Computed values

| Crystal | Space group | Case | Theory | Result |
|---|---|---|---|---|
| MoP2O8 | P21212, #18 | - | r²SCAN+rVV10 | layer thickness between outermost nuclei 6.47 Å; layer spacing in the crystal 7.62 Å; shortest contact between layers 2.92 Å |
| 3C-SiC | F-43m, #216 | Ru-on-Si substitution, in the growth limit that most favours this defect | r²SCAN with HSE06 band edges | formation energy with Fermi level in mid gap 4.19 eV |
| barium magnesium bismuth antimonide (Ba2MgBiSb) | Cmc21, #36 | C-on-Sb substitution | r²SCAN+rVV10 with HSE06 band edges | emission width at 300 K (hole capture at charge -1) 0.28 eV |
| yttrium platinum boride (YPt2B) | P6222, #180 | neutral Y monovacancy, in the yttrium-rich limit | r²SCAN | defect formation energy 4.59 eV |